First-principles data

hybrid DFT (HSE06) predicts that Cs2TiI5 in I4mm has a largest magnitude of the magnetisation integrated over one Ti-centred atomic sphere of 0.89 μ_B.